At the VASP (PBEsol, Makov-Payne) level, Nb-doped HfO2 (polar phase, isolated dopant, Δμ(O) = −3.5 eV) shows a relaxation energy E_rel of the first electron of 0.791 eV, an optical trap depth of the first electron of 2.18 eV and a binding energy of 0.000 eV.

At the VASP (HSE06 single points, Freysoldt) level, Cl (CN = 4) neighboring Sn and Al (Y2O3 host, Δμ(O) = −4 eV) shows a relaxation energy E_rel of the first electron of 1.40 eV, an optical trap depth of the first electron of 3.45 eV and a correlation energy (U) of -0.468 eV.